## a regular Al atom (as a self-trapping site) near the interface of amorphous Al2O3 on amorphous InGa3Zn2O8, 1.9 Å into the amorphous Al2O3 from interface 2, at a site bonded to 4 O, Fermi level at the VBM of amorphous InGa3Zn2O8
r2SCAN results
remark: one site in one model; not checked against measurements
E_form in charge state q = 0, referenced to the as-built neutral configuration: 0.00 eV